{"formula": "PdCrSnO6", "sg": "P42nm, #102", "xc": "r²SCAN", "Néel temperature TN [K]": 37, "magnetic transition temperature (MFA) [K]": 48, "ΘCW [K]": 0.84, "energy width of the spin-wave spectrum [meV]": 20, "highest magnon speed [km s⁻¹]": 5.2, "velocity of the slowest spin waves [km s⁻¹]": 3.4}
{"formula": "Au6SiBi2", "sg": "Fm-3m, #225", "xc": "r²SCAN", "interband contribution to ε2 at 0.5 eV": 81, "interband contribution to ε2 at 0.75 eV": 44, "interband contribution to ε2 at 1 eV": 22, "interband contribution to ε2 at 1.25 eV": 16, "interband contribution to ε2 at 1.5 eV": 19, "interband contribution to ε2 at 2 eV": 25}